Calculated properties

According to r2SCAN, Ba2RhIr3Sb4 in P-4m2 has a rhodium electric field gradient (Vzz) of -1.99 ×10²¹ V/m². According to r2SCAN + spin-orbit coupling, orthorhombic CoCrAs in #62 has a Cr orbital moment for magnetization along the b axis of -0.005 μ_B, a Co orbital moment for magnetization along the b axis of 0.036 μ_B and a μ_orb of Cr (spins ∥ c) of -0.006 μ_B. According to r2SCAN + spin-orbit coupling, tetragonal Al2CuRh4Mn in #123 has a Mn orbital moment for magnetization along the b axis of 0.021 μ_B and a μ_orb of Mn (spins ∥ c) of 0.025 μ_B. According to HSE06 + spin-orbit coupling, tetragonal MoGa2O6 in #136 has an electrical conductivity per relaxation time σ/τ of the undoped material at 900 K of 2.3e-05 ×10¹⁸ per Ω m s. According to r2SCAN with HSE06 band edges, substitutional chlorine on the oxygen site (Cl_O) in tetragonal NbO5As in #85 (2c site (0.25, 0.25, 0.73), most favorable growth conditions for this defect) (remark: further charges may be stable) has a formation energy (EF = Eg/2) of 0.87 eV. According to r2SCAN + spin-orbit coupling, hole transport in monoclinic antimony(III) selenide in #12 (remark: The undoped crystal's own electrons and holes change the coefficient by 10 μV/K or more up to 10¹⁸ per cm³ at 600 K and up to 10¹⁹ at 900 K, and the second set's often at heavier doping and lower temperature too. Those values, of which some even have their sign reversed, hang on the gap, and on giving electrons and holes the same relaxation time. r2SCAN usually makes a gap too narrow. HSE06 gives these bands a gap of 0.75 eV) has a maximum PF/τ at 300 K with a Seebeck coefficient of at least 100 μV/K in magnitude of 17 ×10¹⁰ W/(m K² s). According to r2SCAN, the 193Ir Mössbauer spectrum of RhIr2Zn3Ga3 in P-62m has a nuclear quadrupole splitting of Ir of -1.31 mm/s, an iridium electric field gradient (Vzz) of -8.51 ×10²¹ V/m² and an Ir-site field-gradient asymmetry parameter of 0.00. At the r2SCAN level, hexagonal Ir3Rh2Y in #191 shows a rhodium electric field gradient (Vzz) of -2.60 ×10²¹ V/m², an iridium electric field gradient (Vzz) of -10.0 ×10²¹ V/m² and an Ir-site field-gradient asymmetry parameter of 0.49. According to r2SCAN shifted to the HSE06 gap, Sr3TaN3 in P63/m has an absorption coefficient at 589 nm from direct transitions of 20 per μm. At the r2SCAN+rVV10 with HSE06 band edges level, BiOI (001) covered by AlInN2 (110) [wurtzite (10-10)] (remark: this method missed its lab check) shows a CBO (AlInN2 − BiOI) of 1.83 eV. According to r2SCAN+rVV10, tetragonal HgMgTe2 in #115 has a magnitude of e²qQ/h at the Hg site of 6.81 MHz and a highest-frequency Hg NQR line of 3.40 MHz. At the r2SCAN level, orthorhombic OsLuH5 in #63 shows an osmium electric field gradient (Vzz) of 35.8 ×10²¹ V/m² and an Os-site field-gradient asymmetry parameter of 0.03. At the r2SCAN with HSE06 band edges level, substitutional manganese on the zinc site (Mn_Zn) in rhombohedral IGZO in #160 (remark: this method failed its lab check on such levels) shows a triple donor level (2+/3+) above Ev of 0.96 eV. At the r2SCAN + spin-orbit coupling level, tetragonal Ag2Pd5Cr in #139 shows a MAE density of -1.04 MJ/m³ and a magnetic anisotropy energy (MAE) of -0.79 meV per magnetic atom. According to r2SCAN, orthorhombic Zn5PtLa2 in #63 has a platinum electric field gradient (Vzz) of 36.1 ×10²¹ V/m² and a Pt-site field-gradient asymmetry parameter of 0.26. According to r2SCAN, tetragonal V5S4 in #87 has a paramagnetic Curie temperature θp of -2100 K. At the HSE06 level, rhombohedral bismuth triselenide in #166 shows an enthalpy of formation of -0.39 eV per atom. Experiment gives it a formation enthalpy of -145.5 kJ/mol, or -0.3016 eV/atom (298.15 K). At the r2SCAN level, the 193Ir Mössbauer spectrum of Y2IrPtIn4 in Amm2 shows a nuclear quadrupole splitting of Ir of 1.18 mm/s, an iridium electric field gradient (Vzz) of 6.82 ×10²¹ V/m² and an Ir-site field-gradient asymmetry parameter of 0.87. According to r2SCAN, orthorhombic Al3Ir2Ca in #63 has an iridium electric field gradient (Vzz) of -30.7 ×10²¹ V/m² and an Ir-site field-gradient asymmetry parameter of 0.00. According to r2SCAN+DMFT on the frontier bands at 600 K, paramagnetic, cubic chromium(III) nitride (at the r2SCAN geometry) has a calculated band gap Eg of 1.70 eV. At the DD-RSH-CAM level, interstitial H in YPtSb in F-43m (remark: further charges may be stable) shows a transition level (-/+) above Ev of 0.03 eV and a transition level (-/+) below Ec of 0.63 eV. According to HSE06, interstitial boron (B_i) in chalcopyrite CuBS2 (remark: further charges may be stable) has a transition level (-/+) above Ev of 1.61 eV and a transition level (-/+) below Ec of 1.16 eV. According to r2SCAN+rVV10, trigonal Nb2AuS4 in #156 has a gold electric field gradient (Vzz) of -20.5 ×10²¹ V/m², an Au-site field-gradient asymmetry parameter of 0.00, a magnitude of e²qQ/h at the Au site of 271 MHz and a highest-frequency Au NQR line of 135 MHz. At the r2SCAN level, Ca3Ge in P21/m shows a DOS at EF of 0.063 per eV per atom. According to r2SCAN with HSE06 band edges, an interstitial hydrogen atom (H_i) in tetragonal SrBa4O5 in #87 (at the chemical potential limit most favorable to the defect) has a formation energy (EF = Eg/2) of 0.40 eV. At the r2SCAN level, Na3AuS2 in R-3c shows a gold electric field gradient (Vzz) of -61.2 ×10²¹ V/m² and an Au-site field-gradient asymmetry parameter of 0.00. At the r2SCAN+rVV10 with HSE06 band edges level, RbLaO2 (10-14) covered by PbBr2 (001) (remark: this method missed its lab check) shows a CBO (PbBr2 − RbLaO2) of -1.89 eV. At the r2SCAN+U level, BaCoTeO6 in C2 shows an rms atomic displacement of barium per Cartesian direction at 0 K of 0.038 Å, an rms atomic displacement of cobalt per Cartesian direction at 0 K of 0.036 Å, an rms atomic displacement of tellurium per Cartesian direction at 0 K of 0.030 Å and an rms atomic displacement of oxygen per Cartesian direction at 0 K of 0.056 Å. At the evGW0 level, rhombohedral AgAsSe2 in #166 (at the r2SCAN geometry) shows a calculated smallest valence-to-conduction band separation at the same k-point of 1.13 eV. Experimentally, AgAsSe2 (rocksalt (B1), Fm-3m) has a band gap of 0.9 eV. At the r2SCAN+rVV10 level, TaN (10-10) [P-62m] deposited on Ba2ZnO3 (010) shows a shortest nearest-neighbour distance across the interface of 2.02 Å and an interfacial dipole energy of 4.67 eV. According to HSE06, a titanium vacancy defect (Vac_Ti) in trigonal SnTi2O6 in #162 (remark: further charges may be stable) has a double donor level (+/2+) above Ev of 0.18 eV and a double donor level (+/2+) below Ec of 3.29 eV. At the r2SCAN level, WFePt4 in P4/mmm shows a tungsten electric field gradient (Vzz) of 2.10 ×10²¹ V/m² and a W-site field-gradient asymmetry parameter of 0.00.